Crystal; Case; Theory; Largest moment of an atom by PBEsol+U+V [μB]
spiroffite-type Co2Te3O8; element: Co; PBEsol+U+V (U and V by linear response); 2.59